Ba3Ag2Sn7 [Cmmm] | r2SCAN meta-GGA | real permittivity ε′ at 633 nm: -5.4 | Im(ε) at 633 nm: 16
Ag7Te2S2 [C2/m] | r2SCAN meta-GGA | real permittivity ε′ at 633 nm: 7.2 | Im(ε) at 633 nm: 5.7
ScMg₂Sb [P4/mmm] | r2SCAN meta-GGA | real permittivity ε′ at 633 nm: 5.6 | Im(ε) at 633 nm: 13
La4IrPtSe2 [P2/m] | r²SCAN+rVV10 | real permittivity ε′ at 633 nm: 4.9 | Im(ε) at 633 nm: 3.9
B2 YZn [Pm-3m] | r2SCAN meta-GGA | real permittivity ε′ at 633 nm: 3.6 | Im(ε) at 633 nm: 18
MoRh₂ [Pnma] | r2SCAN meta-GGA | real permittivity ε′ at 633 nm: 6.5 | Im(ε) at 633 nm: 51
YPtAl₄ [Cmcm] | r2SCAN meta-GGA | real permittivity ε′ at 633 nm: -3.1 | Im(ε) at 633 nm: 24
Co₂Se₃ [R-3c] | r2SCAN meta-GGA | real permittivity ε′ at 633 nm: 12 | Im(ε) at 633 nm: 25
Y5Ru4Cu [P4/mmm] | r2SCAN meta-GGA | real permittivity ε′ at 633 nm: -0.43 | Im(ε) at 633 nm: 14
La₂SnO₂ [I4/mmm] | r2SCAN meta-GGA | real permittivity ε′ at 633 nm: 2.9 | Im(ε) at 633 nm: 0.43
Ba₂ZnFeO₆ [Fm-3m] | r²SCAN+U | real permittivity ε′ at 633 nm: 0.95 | Im(ε) at 633 nm: 5.8
La₃Al₄Sn₂ [C2/m] | r2SCAN meta-GGA | real permittivity ε′ at 633 nm: -0.09 | Im(ε) at 633 nm: 17
Sc₃Ni₇Cu₂ [R-3m] | r2SCAN meta-GGA | real permittivity ε′ at 633 nm: -10 | Im(ε) at 633 nm: 23
Sc6C2O2N [C2/m] | r2SCAN meta-GGA | real permittivity ε′ at 633 nm: 5.7 | Im(ε) at 633 nm: 6.6
LaSc₃Ni₈ [P3m1] | r2SCAN meta-GGA | real permittivity ε′ at 633 nm: -4.0 | Im(ε) at 633 nm: 25
Rh₃Sn [P6₃/mmc] | r2SCAN meta-GGA | real permittivity ε′ at 633 nm: -4.4 | Im(ε) at 633 nm: 29